Simulation summary

When gaseous GeH3(NCO) (name: (isocyanato)germane) is calculated with PBE0-D3(BJ)//ωB97X-D3(BJ) (remark: not checked against measurements), the vertical IP is 10.60 eV, the first adiabatic ionization energy is 10.32 eV, the EA_ad is 0.05 eV and the vertical photodetachment energy of the anion is 2.18 eV. When gaseous BH3(AsH3) (name: (arsine)trihydridoboron) is calculated with CCSD(T)//ωB97X-D3(BJ) (remark: not checked against measurements), the vertical IP is 11.20 eV, the first adiabatic ionization energy is 9.56 eV, the adiabatic EA with the anion optimized to a complex of weakly interacting fragments is 0.39 eV and the VDE of the anion (dissociated into weakly bound fragments) is 2.58 eV. When gaseous Al(CF3)Cl (name: chloro(trifluoromethyl)aluminium) is calculated with B2GP-PLYP-D3(BJ)//ωB97X-D3(BJ) (remark: not checked against measurements), the vertical IP is 8.90 eV, the adiabatic ionization energy (AIE) including structural rearrangement of the cation is 6.38 eV, the EA_v is 1.84 eV, the EA_ad is 2.34 eV and the vertical photodetachment energy of the anion is 2.80 eV. We ran B2GP-PLYP-D3(BJ)//ωB97X-D3(BJ) on gaseous Sc(SiH3)Cl2 (name: dichloro(silyl)scandium) (remark: not checked against measurements) and found that its vertical IP is 9.17 eV, its adiabatic ionization energy (AIE) including structural rearrangement of the cation is 8.03 eV, its EA_v is 1.54 eV, its EA_ad is 1.83 eV and its vertical photodetachment energy of the anion is 2.09 eV. When gaseous RhS2 (name: rhodium disulfide) is calculated with PBE0-D3(BJ)//ωB97X-D3(BJ) (remark: not checked against measurements; a ground state's spin is unsure; a species has a lower, rearranged form; lacks the spin-orbit correction), the vertical IP is 8.96 eV and the EA_ad is 2.73 eV. When gaseous Hf(NMe2)2(OiPr) (name: bis(dimethylamido)(isopropoxo)hafnium) is calculated with B2GP-PLYP-D3(BJ)//ωB97X-D3(BJ) (remark: not checked against measurements), the vertical IP is 5.56 eV, the first adiabatic ionization energy is 5.31 eV, the EA_v is 0.19 eV, the EA_ad is 0.23 eV and the vertical photodetachment energy of the anion is 0.42 eV. When gaseous In(dmp) (name: (3-dimethylaminopropyl)indium) is calculated with CCSD(T)//ωB97X-D3(BJ) (remark: not checked against measurements), the vertical IP is 6.56 eV and the first adiabatic ionization energy is 6.36 eV. We ran ωB97M-V//ωB97X-D3(BJ) on gaseous BCl2(NH2) (name: aminodichloroborane) and found that its vertical IP is 10.98 eV. When gaseous c-C6H12 (name: cyclohexane) is calculated with r2SCAN-D4//ωB97X-D3(BJ) (remark: this method's mean absolute error is over its lab check's limit), the vertical IP is 9.95 eV. We ran PBE0-D3(BJ)//ωB97X-D3(BJ) on gaseous MoCp(OMe) (name: (cyclopentadienyl)(methoxo)molybdenum) (remark: not checked against measurements) and found that its vertical IP is 6.05 eV, its first adiabatic ionization energy is 5.88 eV, its EA_v is 0.24 eV, its EA_ad is 0.30 eV and its vertical photodetachment energy of the anion is 0.28 eV. We ran CCSD(T)//ωB97X-D3(BJ) on gaseous Rh(SiH3)(CO) (name: carbonyl(silyl)rhodium) (remark: not checked against measurements) and found that its vertical IP is 8.31 eV, its first adiabatic ionization energy is 7.89 eV, its EA_v is 0.75 eV, its EA_ad is 1.38 eV and its vertical photodetachment energy of the anion is 2.90 eV. When gaseous As(CF3)3 (name: tris(trifluoromethyl)arsine) is calculated with PBE0-D3(BJ)//ωB97X-D3(BJ), the vertical IP is 11.15 eV and the first adiabatic ionization energy is 10.24 eV.